TaN(100) (cubic, clean, distorted), surface N atom (bonded to 4 Ta, and to Al of the adsorbate; 0.3 Å above the adsorbate-free surface's top heavy atom) beside intact adsorbed AlCl3, coverage 0.65 per nm²
functional: r2SCAN+rVV10
remark: the thin slab distorts; the surface is metastable, as it has a lower form
smallest bonded N–Ta distance: 2.18 Å
max. N-Ta bond distance: 2.39 Å
substrate–adsorbate bond distance d(N–Al): 1.83 Å